crystal, space group, case, method, result
LuNbO3, "Amm2, orthorhombic", -, HSE06, theoretical smallest direct gap 2.24 eV; bandgap calculated with spin–orbit coupling (SOC) 2.21 eV
CaDy3CrMn3B16, "Pm, monoclinic", -, "r2SCAN+DMFT at 600 K with a fixed double counting, paramagnetic, with an assumed rate for phonons", DMFT-calculated specific electrical resistance at 600 K 341 uOhm cm
SrNd3Te4, "Pm-3m, cubic", anion: Te, r2SCAN, reaction energy for hydrolysis to H2Te -0.04 eV per H₂O
LiZrSe2, P-3m1, (10-12) surface, r2SCAN, workfunction 3.65 eV